compound	system	functional	remark	energy of the solute at its most stable segregation site minus that at an interstitial site in bulk TaN [eV]
H_i at the (10-12) twin boundary in WC-type TaN	one solute atom per 0.69 nm²	r²SCAN	not checked against measurements	-1.31